Computed values

compound & symmetry & theory & result \\
\hline
ZnNiGaO$_{4}$ & #15 & r2SCAN+U & elastic constant C$_{11}$ 264 GPa; elastic constant C$_{12}$ 169 GPa; elastic constant C$_{13}$ 150 GPa; elastic constant C$_{22}$ 262 GPa; elastic constant C$_{23}$ 153 GPa; elastic constant C$_{33}$ 253 GPa \\
CdBe$_{2}$Se$_{3}$ & #43 & r2SCAN & V/N 20.5 Å³/atom \\
C3H7CoNO7 & P212121 & r2SCAN+U+rVV10 & Pugh ratio (K/G) 1.39; longitudinal sound velocity 4.57 km s⁻¹; v$_{t}$ 2.77 km s⁻¹; mean sound velocity v$_{m}$ 3.06 km s⁻¹; θ$_{D}$ 424 K; κ$_{L}$,min 1.2 W m-1 K-1 \\
Ac$_{4}$N$_{2}$Te$_{2}$Se & #12 & r2SCAN+rVV10 & conduction-band density-of-states effective mass 1.6 mₑ; electron effective density of states (Nc) at 300 K 4.9e+19 cm⁻³; CB1–CB2 separation 1.13 eV; effective mass (holes) 0.71 mₑ; hole DOS effective mass 1.1 mₑ; effective density of states at the valence band edge at 300 K 2.8e+19 cm⁻³ \\
BaPt$_{2}$Ge$_{2}$ & #15 & r2SCAN & 5p orbital population per Ba atom (occupied states) 6.0; occupied Ba 5p band center relative to the Fermi level -13.94 eV; 5d orbital population per Pt atom (occupied states) 9.0; occupied Pt 5d band center relative to the Fermi level -3.86 eV; 4s orbital population per Ge atom (occupied states) 1.5; occupied Ge 4s band center relative to the Fermi level -9.14 eV \\
CsScSe4 & P4/nbm & r2SCAN+rVV10 & valence-band hole effective mass within the ab plane 0.30 mₑ \\
Na3Tl3ZnBr8 & R-3m & r2SCAN+rVV10 & main component V$_{zz}$ of the EFG tensor at Zn 0.139 ×10²¹ V/m²; Zn-site field-gradient asymmetry parameter 0.00; Zn quadrupolar coupling magnitude 0.409 MHz; highest Zn NQR frequency 0.123 MHz \\
CsPdAlF$_{6}$ & #62 & r2SCAN & magnetization M 0.00 Bohr magnetons per atom \\